Simulation summary

DFT-PBE run on TiAuAg₂ (110) in P4/mmm, 9.5 Å film finished: D(E) averaged from about 0.2 eV below to about 0.2 eV above E_F = 0.686 states/eV per atom, spin polarization ratio near the Fermi energy = 14.31 %, maximum local spin moment = 1.234 Bohr magnetons
DFT-PBE run on NaAgCo₂O₄ in C2/m finished: atomic volume = 10.3 Å³ per atom
rSCAN run on Hf₂SnS₆ in C2/m, freestanding sheet, 2 layers finished: valence band maximum below the vacuum level = 6.95 eV
DFT (LDA) run on InS in R3m, freestanding sheet, 2 layers finished: conduction band minimum below the vacuum level = 4.99 eV